First-principles data

Compound	Case	Theory	Remark	Highest harmonic frequency from a partial Hessian of the defect atoms only [cm⁻¹]	Bader effective charge of that N [e]
N_O defect in amorphous InGaZnO$_{4}$ with a low mass density of 5.53 g cm⁻³	charge -1, as a nitride ion, with N bonded to Zn at 1.81 Å, Ga at 1.89 Å, In at 2.12 Å, In at 2.30 Å	DFT-r2SCAN	a learned potential made the glass	798	-1.54